Calculated properties

1. zincblende indium(III) arsenide, substitutional lead on the indium site (PbIn), charge state +1, free-carrier scattering neglected: HSE06 (partly with r2SCAN force constants) + T-matrix and Boltzmann transport (remark: the same calculation in r2SCAN missed its lab check on dopants that give free carriers; the defect's scattering is probably a little low) threshold defect concentration (lowering the lattice thermal conductivity at 300 K by 10%) 1.7e+19 cm⁻³, threshold defect concentration (lowering the lattice thermal conductivity at 300 K by 50%) 3.3e+20 cm⁻³
2. amorphous Ga2O3, O atom (bonded to 3 Ga; 3.63 Å from the defect) (the lower in coupling of 2 such) at an O vacancy (charge +2; the missing O was bonded to 3 Ga; nearest metals Ga at 1.7 Å, Ga at 2.1 Å, Ga at 2.8 Å, Ga at 3.1 Å and Ga at 3.6 Å): HSE06 on r2SCAN geometries (remark: such values missed their lab check; a learned potential made the glass; includes a lasting rearrangement of the glass) quadrupole coupling C_Q of ¹⁷O 5.65 MHz
3. V_O near the orthorhombic HfO2(100)/amorphous Al2O3 interface, site 0.8 Å inside orthorhombic HfO2, counted from interface 1, coordinated to 1 Al and 2 Hf: HSE06 (remark: one site in one model) net spin moment (charge state -2) 0.00 μB, shortest distance across the vacancy, Al-Hf (charge state -2) 2.88 Å
4. ZB gallium(III) arsenide, tin-vacancy pair (SnGa–VAs), charge +1, spin 1/2, about Cs symmetry, nucleus: Ga with 3 As at 2.48 to 2.50 Å, with the most spin: DD-PBE0 on HSE06 geometries (remark: this charge is never the stable one; the isotropic part lacks core polarization) isotropic ⁶⁹Ga hyperfine coupling a 1847 MHz, axial ⁶⁹Ga hyperfine coupling b (A∥ = a + 2b) 59.6 MHz
5. F/AlN(0001) at θ = 0.75 F per surface Al, surface Al atom (bonded to F and 3 N; 1.7 Å below the adsorbate-free surface's top heavy atom; one of 2 alike) beside intact adsorbed TiCl4, adsorbate coverage of 1.00 per nm²: r2SCAN on r2SCAN+rVV10 geometries (remark: the slab has an unscreened polarization field; a bond of the surface opens) Bader charge of Al (ground state) 2.43 e, Bader charge of Al (with the core hole, counting its charge) 2.77 e, range of the initial-state Al 2p3/2 shifts over the like atoms (highest less lowest) 0.50 eV
6. non-crystalline In-Ga oxide of metal composition In:Ga = 2:1, Ga atom (with a share of the trapped electrons; neighbours O at 1.88, 1.90 and 1.94 Å; nearest metal Ga at 2.55 Å; 1.68 Å from the defect) at an O vacancy (charge 0; the missing O was bonded to 2 In and 2 Ga; nearest metals Ga at 1.6 Å, Ga at 1.7 Å, In at 2.6 Å, In at 2.8 Å and Ga at 3.4 Å): LAK on r2SCAN geometries (remark: such values missed their lab check; a learned potential made the glass; includes a lasting rearrangement of the glass; the sign means little, as η is near 1) quadrupole coupling C_Q of ⁷¹Ga -18.9 MHz, field-gradient asymmetry η 0.95
7. ordered In0.25Al0.75P in P-43m, substitutional hafnium on the indium site (HfIn), ordered alloy: DD-RSH-CAM distance from the Hf atom to its nearest neighbour, P (charge +1) 2.50 Å, displacement of the Hf atom from the lattice site (charge +1) 0.02 Å, distance from the Hf atom to its nearest neighbour, P (charge 0) 2.51 Å, displacement of the Hf atom from the lattice site (charge 0) 0.01 Å
8. ordered Ga0.75Al0.25P in P-43m, interstitial carbon atom (C_i), ordered alloy: DD-RSH-CAM (remark: a lower state may be missing; this method missed its lab check on levels) emission width at 300 K (hole capture at charge -1) 0.37 eV